Calculated properties

compound; system; theory; remark; transition-state energy (relative to the free gas and the empty glass) [eV]; activation barrier (from the molecule's lowest state beside the bond) [eV]
a-SiO2; reaction Si-O + HBr → Si-Br + H-O of one molecule with one Si-O bond, one site picked for a low-lying product, d(Si–O) = 1.62 Å, ∠Si–O–Si = 143°, attacked Si bound to 4 O, leaving O to 2 Si; PBE0-D3(BJ) on r²SCAN+rVV10 geometries; "barely checked against measurements; a learned potential made the glass; probably about 0.2 eV too low, to judge by coupled cluster on molecules"; 1.08; 1.41